DFT results

amorphous InGaZnO4, O atom (of a hydroxyl; neighbours Ga at 1.90 Å (which has 4 O), In at 2.29 Å (5 O); H at 0.985 Å; 0.98 Å from the defect) at interstitial H (charge +1; as a hydroxyl; nearest metals Ga at 2.4 Å, Zn at 2.5 Å, In at 2.7 Å, Ga at 2.8 Å and In at 3.1 Å), spectral broadening 1 eV, measured ZnO peak used as the energy calibration standard by r²SCAN with half a core hole (remark: not checked against measurements; a learned potential made the glass) → peak cross-section of the O K-edge absorption (1st of 2 peaks) 0.75 Mb, peak cross-section of the O K-edge absorption (2nd of 2 peaks) 1.44 Mb
amorphous In-Ga-Zn oxide (In:Ga:Zn = 5:1:3), O atom (neighbours Zn at 1.96 Å (which has 4 O), Zn at 2.09 Å (5 O), In at 2.16 Å (6 O), In at 2.18 Å (6 O)), defect-free, quenched sample 1, 1 eV broadening, energy scale calibrated to ZnO's measured peak by r²SCAN with half a core hole (remark: not checked against measurements; a learned potential made the glass) → peak cross-section of the O K-edge absorption (1st of 2 peaks) 1.08 Mb, peak cross-section of the O K-edge absorption (2nd of 2 peaks) 1.14 Mb
amorphous ternary oxide containing indium and zinc in a mole ratio of 1 to 1, O atom (neighbours Zn at 2.01 Å (which has 4 O), In at 2.07 Å (4 O), In at 2.20 Å (6 O); 2.69 Å from the defect) at an O vacancy (charge +2; the missing O was bonded to 2 In and 2 Zn; nearest metals Zn at 2.1 Å, In at 2.3 Å, In at 2.5 Å, Zn at 3.0 Å and Zn at 3.1 Å), spectral broadening 1 eV, measured ZnO peak used as the energy calibration standard by r²SCAN with half a core hole (remark: not checked against measurements; a learned potential made the glass) → peak cross-section of the O K-edge absorption (1st of 3 peaks) 0.95 Mb, peak cross-section of the O K-edge absorption (2nd of 3 peaks) 0.99 Mb, peak cross-section of the O K-edge absorption (3rd of 3 peaks) 0.43 Mb
a-InGaZnO (In:Ga:Zn = 2:1:1), O atom (neighbours Zn at 2.03 Å (which has 4 O), Zn at 2.03 Å (4 O), In at 2.13 Å (6 O), In at 2.25 Å (6 O)), sample 4, generated by quenching, no defect introduced, smeared by 1 eV, energy axis anchored to the peak position measured for ZnO by r²SCAN with half a core hole (remark: not checked against measurements; a learned potential made the glass) → peak cross-section of the O K-edge absorption (1st of 3 peaks) 0.87 Mb, peak cross-section of the O K-edge absorption (2nd of 3 peaks) 1.18 Mb, peak cross-section of the O K-edge absorption (3rd of 3 peaks) 0.42 Mb
amorphous Ga2O3, O atom (neighbours Ga at 1.82 Å (which has 5 O), Ga at 1.84 Å (4 O), Ga at 1.89 Å (4 O); 3.07 Å from the defect) at an O vacancy (charge +2; the missing O was bonded to 3 Ga; nearest metals Ga at 2.2 Å, Ga at 2.4 Å, Ga at 2.7 Å, Ga at 3.4 Å and Ga at 3.5 Å), spectral broadening 1 eV, measured ZnO peak used as the energy calibration standard by LAK with a full core hole on r²SCAN geometries (remark: not checked against measurements; a learned potential made the glass) → peak cross-section of the O K-edge absorption (1st of 2 peaks) 1.08 Mb, peak cross-section of the O K-edge absorption (2nd of 2 peaks) 1.05 Mb
a-InGaZnO (In:Ga:Zn = 2:1:2), O atom (of a hydroxyl; neighbours Zn at 2.03 Å (which has 5 O), Zn at 2.10 Å (4 O), In at 2.23 Å (5 O); H at 0.976 Å; 0.98 Å from the defect) at interstitial H (charge +1; as a hydroxyl; nearest metals Zn at 2.5 Å, Zn at 2.6 Å, In at 2.8 Å, Zn at 2.9 Å and Zn at 3.0 Å), spectral broadening 1 eV, measured ZnO peak used as the energy calibration standard by r²SCAN with half a core hole (remark: not checked against measurements; a learned potential made the glass) → peak cross-section of the O K-edge absorption (1st of 2 peaks) 1.80 Mb, peak cross-section of the O K-edge absorption (2nd of 2 peaks) 0.47 Mb
amorphous In-Ga-Zn oxide (In:Ga:Zn = 3:1:1), O atom (neighbours Ga at 1.85 Å (which has 4 O), In at 2.10 Å (5 O), In at 2.19 Å (6 O)), defect-free, quenched sample 2, 1 eV broadening, energy scale calibrated to ZnO's measured peak by LAK with a full core hole on r²SCAN geometries (remark: not checked against measurements; a learned potential made the glass) → peak cross-section of the O K-edge absorption (1st of 2 peaks) 1.31 Mb, peak cross-section of the O K-edge absorption (2nd of 2 peaks) 0.69 Mb
amorphous In-Ga-Zn oxide (In:Ga:Zn = 10:1:1), O atom (neighbours In at 2.06 Å (which has 4 O), In at 2.20 Å (6 O), In at 2.20 Å (6 O), In at 2.42 Å (5 O); 2.83 Å from the defect) at an O vacancy (charge 0; the missing O was bonded to 2 In and 1 Ga; nearest metals Ga at 1.8 Å, In at 2.1 Å, In at 2.6 Å, In at 3.1 Å and In at 3.2 Å), 1 eV broadening, energy scale calibrated to ZnO's measured peak by r²SCAN with a full core hole (remark: not checked against measurements; a learned potential made the glass; it may ionize in a larger cell) → peak cross-section of the O K-edge absorption (1st of 3 peaks) 1.26 Mb, peak cross-section of the O K-edge absorption (2nd of 3 peaks) 0.57 Mb, peak cross-section of the O K-edge absorption (3rd of 3 peaks) 0.50 Mb
a-InGaZnO (In:Ga:Zn = 1:2:1), O atom (neighbours Ga at 1.86 Å (which has 5 O), Zn at 1.91 Å (4 O), In at 2.06 Å (5 O); 2.53 Å from the defect) at an O vacancy (charge +2; the missing O was bonded to 1 In and 2 Ga; nearest metals In at 1.8 Å, Ga at 1.9 Å, Ga at 2.2 Å, Ga at 3.5 Å and Zn at 3.7 Å), spectral broadening 1 eV, measured ZnO peak used as the energy calibration standard by LAK with a full core hole on r²SCAN geometries (remark: not checked against measurements; a learned potential made the glass; includes a lasting rearrangement of the glass) → peak cross-section of the O K-edge absorption (1st of 4 peaks) 0.79 Mb, peak cross-section of the O K-edge absorption (2nd of 4 peaks) 0.67 Mb, peak cross-section of the O K-edge absorption (3rd of 4 peaks) 0.65 Mb, peak cross-section of the O K-edge absorption (4th of 4 peaks) 0.59 Mb
amorphous ternary oxide containing indium and gallium in a mole ratio of 3 to 1, O atom (of a hydroxyl; neighbours In at 2.08 Å (which has 5 O), In at 2.19 Å (6 O); H at 0.970 Å; 0.97 Å from the defect) at interstitial H (charge +1; as a hydroxyl; nearest metals In at 2.6 Å, In at 2.6 Å, Ga at 2.8 Å, In at 2.8 Å and In at 3.2 Å), spectral broadening 1 eV, measured ZnO peak used as the energy calibration standard by LAK with a full core hole on r²SCAN geometries (remark: not checked against measurements; a learned potential made the glass; includes a lasting rearrangement of the glass) → peak cross-section of the O K-edge absorption (1st of 3 peaks) 1.53 Mb, peak cross-section of the O K-edge absorption (2nd of 3 peaks) 0.71 Mb, peak cross-section of the O K-edge absorption (3rd of 3 peaks) 0.42 Mb
a-InGaZnO (In:Ga:Zn = 1:1:4), O atom (neighbours Ga at 1.89 Å (which has 4 O), Zn at 2.03 Å (4 O), Ga at 2.15 Å (5 O), In at 2.17 Å (5 O)), sample 3, generated by quenching, no defect introduced, smeared by 1 eV, energy axis anchored to the peak position measured for ZnO by r²SCAN with a full core hole (remark: not checked against measurements; a learned potential made the glass) → peak cross-section of the O K-edge absorption (1st of 4 peaks) 1.15 Mb, peak cross-section of the O K-edge absorption (2nd of 4 peaks) 0.87 Mb, peak cross-section of the O K-edge absorption (3rd of 4 peaks) 0.68 Mb, peak cross-section of the O K-edge absorption (4th of 4 peaks) 0.43 Mb